Computed values

Within DFT (PBE), IrZr₃ (I-42m) is found to have an energy of formation of -0.53 eV/atom.
Re₃P (Cmcm) was studied in DFT (PBE), where its energy of formation equals -0.08 eV/atom.
ordered CsIn₀.₅Ga₀.₅Se₂ (C2/m) was studied in r²SCAN+rVV10, where its energy of formation equals -1.12 eV/atom.
Within r²SCAN+rVV10, CuNa₃F₄ (C2) is found to have an energy of formation of -2.52 eV/atom.
Within PBE+U, Ni₇O₈ (P4/mmm) is found to have an energy of formation of -1.03 eV/atom.
Within r2SCAN meta-GGA, Sn₄MoHf (P4/nbm) is found to have an energy of formation of -0.09 eV/atom.
BiK₃O₃ (Cm) (spin polarisation off) was studied in r2SCAN meta-GGA, where its energy of formation equals -1.47 eV/atom.
Within r²SCAN+rVV10, HgTl₂S₂ (C2/m) is found to have an energy of formation of -0.31 eV/atom.